According to r2SCAN+rVV10, C6H10Cl4N4Pt (space group P-1) (at 1.5 GPa) has a conduction-band effective mass of 2.64 m₀.
At the SCAN level, ordered AlP0.2Sb0.8 (space group I-4) (at 3 gigapascals) (remark: doubtful) shows a conduction-band effective mass of 0.32 m₀.
At the LDA level, La2YCu3O6 (space group C2/m) (+1.5% biaxial strain parallel to (001)) (remark: doubtful) shows a conduction-band effective mass of 0.65 m₀.
According to r2SCAN, Cd2BiSbO6 (space group R-3) has a conduction-band effective mass of 0.75 m₀.
At the r2SCAN level, LiSnCl3 (space group Pm) shows a conduction-band effective mass of 0.64 m₀.
At the r2SCAN level, α-Zn3P2 (space group P4_2/nmc) shows a conduction-band effective mass of 0.18 m₀.
According to LDA (VWN), CsAg2CdF5 (space group Immm) has a conduction-band effective mass of 0.40 m₀.
At the HSE06 level, La2PdZnO6 (space group R-3) shows a conduction-band effective mass of 1.08 m₀.